Calculated properties

| formula | space group | case | method | remark | result |
|---|---|---|---|---|---|
| Pt$_{7}$Cu$_{5}$ | #25 | - | r2SCAN meta-GGA | - | D(E) averaged from about 0.4 eV below to about 0.4 eV above E$_{F}$ 0.713 states/eV per atom |
| SrY$_{2}$F$_{8}$ | #5 | - | DFT (PBEsol) | - | enthalpy of formation -4.06 eV atom⁻¹ |
| PtAlO$_{4}$ | #109 | neutral Pt on the Al site ($\mathrm{Pt_{Al}}$), 24-atom cell, from the pure elements | DFT-LDA | doubtful: it includes the strain energy of another functional's geometry | energy of formation 6.12 eV |
| NbSnS$_{2}$Se$_{2}$ | #164 | neutral Se vacancy ($\mathrm{V_{Se}}$), 24-atom cell, from the pure elements | r2SCAN+D3(BJ) | - | energy of formation 2.25 eV |
| Li$_{2}$TlI$_{3}$ | #115 | neutral Tl vacancy ($\mathrm{V_{Tl}}$), 48-atom cell, from the pure elements | r2SCAN meta-GGA | - | energy of formation 2.28 eV |
| (100) YRu$_{2}$CP surface | #63 | 3.7 Å film | r2SCAN meta-GGA | - | D(E) averaged from about 0.2 eV below to about 0.2 eV above E$_{F}$ 0.439 states/eV per atom |
| (100) In$_{4}$GaAs$_{2}$Sb$_{3}$ surface | #119 | 8.9 Å film | AM05 | doubtful: it includes the strain energy of another functional's geometry | surface formation energy 0.41 J m-2 |
| TaSn$_{3}$S$_{4}$Se$_{4}$ | #10 | - | HISS | - | D(E) averaged from about 0.4 eV below to about 0.4 eV above E$_{F}$ 0.136 states/eV per atom |
| Mg$_{2}$CdZn$_{3}$O$_{6}$ | #6 | neutral Cd self-interstitial ($\mathrm{Cd_{i}}$), 24-atom cell, from the pure elements | PET-OMat-S (machine-learned potential) | - | energy of formation 3.55 eV |
| Mn | Cmcm | - | optB88-vdW | - | D(E) averaged from about 0.2 eV below to about 0.2 eV above E$_{F}$ 1.261 states/eV per atom |
| (11$\bar{2}$0) Cd$_{5}$S$_{3}$Te$_{2}$ surface | #160 | 4.3 Å film | HISS | doubtful: it includes the strain energy of another functional's geometry | surface formation energy 0.24 J m-2 |
| TaWB$_{2}$ | #6 | - | r2SCAN meta-GGA | - | atomic volume 10.8 Å^3/atom |
| CdZn4S2Te3 | Cm | - | HISS | - | electron effective mass m* 0.15 m_0 |
| Ag$_{3}$Pd$_{3}$InSb | #44 | - | HSE06 hybrid DFT | - | atomic volume 17.7 Å^3/atom |
| In2AlGa5B2P10 | Cm | - | HSE06 hybrid DFT | - | theoretical bandgap 0.89 eV |
| double perovskite Cl6Cs2NaSb | - | neutral vacancy on the chlorine sublattice (VCl), 40-atom host supercell, chemical potentials taken from the elemental phases | r2SCAN meta-GGA | - | energy of formation 2.90 eV |